- silicon-I, As$_{Si}$–C$_{i}$ pair, charge 0, spin 1/2, about Cs symmetry, nucleus: Si with 1 C at 1.85 Å and 3 Si at 2.35 to 2.44 Å, 1.85 Å from the atom with the most spin: r2SCAN on HSE06 geometries (remark: sensitive to the k-mesh) N↑ − N↓ in the atom's Voronoi cell 0.001 electrons
- baddeleyite-type hafnium oxide, W$_{i}$, charge +3, spin 1/2, about C1 symmetry, nucleus: Hf with 7 O at 2.07 to 2.21 Å, 2.85 Å from the atom with the most spin: DD-PBE0 on HSE06 geometries N↑ − N↓ in the atom's Voronoi cell 0.084 electrons
- 4H-SiC in P63mc, C on Si's site next to a vacancy of Si, 4H polytype, charge -3, spin 1/2, on the hexagonal site of Si and the quasi-cubic site of Si, about Cs symmetry, nucleus: C with 1 C at 1.57 Å and 2 Si at 1.88 Å, with the most spin: r2SCAN on HSE06 geometries N↑ − N↓ in the atom's Voronoi cell 0.730 electrons
- alpha-quartz silica in P3$_{2}$21, trigonal, substitutional vanadium impurity at the Si site, charge -1, spin 1, about C2 symmetry, nucleus: Si with 4 O at 1.58 to 1.63 Å, 3.16 Å from the atom with the most spin, mean of 2 alike, the higher in isotropic coupling's size of 2 such: DD-PBE0 on HSE06 geometries N↑ − N↓ in the atom's Voronoi cell 0.004 electrons